First-principles data

Compound	Symmetry	Functional	Remark	ω_max(Γ) [cm-1]
Y5Bi4Te	I4/m	PET-OMat-S (machine-learned potential)	without LO-TO splitting	145